r2SCAN with semicore states gives an O atom (bonded to 2 In and 1 Ga at 1.81 to 2.16 Å) in low-density amorphous InGaZnO4 (5.24 g/cm³) (defect-free, quenched sample 2) (remark: such values missed their lab check; a learned potential made the glass) a quadrupole coupling C_Q of ¹⁷O of 4.87 MHz.